DFT results

| Crystal | System | Functional | Remark | Result |
|---|---|---|---|---|
| amorphous HfO2 with 6.7 OH/nm² | H2O adsorbed on a full inhibitor layer of butyltrihydroxysilane (bound by Si(nBu)(OH)3 + OH* → SiC4H11O3* + H2O; 4.2 per nm²), 1.19 nm² cell | transition-state theory on r2SCAN+rVV10 | this method missed its lab check on layers' densities and losses; one patch of a glass that a learned potential made; the reference surface relaxed to a lower form | kB T² d ln k_des/dT for molecular desorption at 250 °C 0.77 eV; log10 A (s⁻¹), molecular desorption, 250 °C 16.4; decadic logarithm of the molecular desorption rate constant in s⁻¹ at 150 °C 7.2; decadic logarithm of the molecular desorption rate constant in s⁻¹ at 250 °C 9.0; decadic logarithm of the molecular desorption rate constant in s⁻¹ at 350 °C 10.1; decadic logarithm of the molecular desorption rate constant in s⁻¹ at 450 °C 11.0 |
| bare TiN(100) | bis(ethylcyclopentadienyl)ruthenium adsorbed on a full inhibitor layer of 2,2,6,6-tetramethyl-3,5-heptanedione (enol) (bound by Hthd → C11H19O2* + ½ H2; 1.7 per nm²), 1.78 nm² cell, gas at 10 Pa | transition-state theory on rev-vdW-DF2//r2SCAN+rVV10 | not checked against measurements; its electronic state is in doubt; with estimated vibrations | log10 of the equilibrium site occupancy (fraction of sites) by the intact molecule at 250 °C, neglecting reactions -9.2 |
| clean Cu(111) surface | reaction Cu(hfac)2 → Cu(hfac)* + hfac* (Cu(hfac)2 = bis(hexafluoroacetylacetonato)copper) at a full inhibitor layer of butanethiol (bound by BuSH → C4H9S* + ½ H2; 6.1 per nm²), 1.48 nm² cell, gas at 10 Pa | transition-state theory on optB88-vdW//r2SCAN+rVV10 | not checked against measurements; a surface atom is drawn up, over an unknown barrier; from a constrained structure, not a true saddle; the product can fall back, so it assumes a further step that takes 1 s; with estimated vibrations | log10 of the net rate per site in s⁻¹ at 150 °C, ignoring competing reactions -19.1; log10 of the net rate per site in s⁻¹ at 250 °C, ignoring competing reactions -16.6; log10 of the net rate per site in s⁻¹ at 350 °C, ignoring competing reactions -16.2 |
| clean Ru(10-10) surface | reaction Ru(EtCp)2 → C14H17Ru* + H* (by C-H scission; Ru(EtCp)2 = bis(ethylcyclopentadienyl)ruthenium) at a full inhibitor layer of (dimethylamino)trimethylsilane (bound by SiMe3(NMe2) → SiC5H14N* + ½ H2; 2.2 per nm²), 0.92 nm² cell | optB88-vdW//r2SCAN+rVV10 | not checked against measurements; its electronic state is in doubt; r2SCAN+rVV10's magnetism here may be an artefact | TS energy relative to separated reactants -0.38 eV; surface reaction barrier starting from the adsorbed state 0.96 eV; inhibitor-induced shift in transition-state energy (inhibited minus uninhibited surface, each at its best site) 2.76 eV; ΔE, separated reactants → adsorbed products -1.10 eV |
| amorphous SiO2 with 4.1 OH/nm² | reaction O-H* + HfCl4 → O-HfCl3* + HCl at a full inhibitor layer of phenol (bound by phenol + OH* → C6H5O* + H2O; 4.1 per nm²), less one molecule per cell,, 1.45 nm² cell | optB88-vdW//r2SCAN+rVV10 | not checked against measurements; one patch of a glass that a learned potential made; the slab has a lower form | TS energy relative to separated reactants 0.63 eV; surface reaction barrier starting from the adsorbed state 1.39 eV; inhibitor-induced shift in transition-state energy (inhibited minus uninhibited surface, each at its best site) 1.32 eV; ΔE, separated reactants → adsorbed products 0.06 eV; reaction energy from the separated reactants to the separated products 0.06 eV |
| clean W(110) surface | tris(cyclopentadienyl)lanthanum adsorbed on a full inhibitor layer of aniline (bound by aniline → C6H6N* + ½ H2; 2.7 per nm²), less one molecule per cell,, 1.48 nm² cell, gas at 10 Pa | transition-state theory on rev-vdW-DF2//r2SCAN+rVV10 | not checked against measurements; with estimated vibrations | log10 of the equilibrium site occupancy (fraction of sites) by the intact molecule at 250 °C, neglecting reactions 0.0 |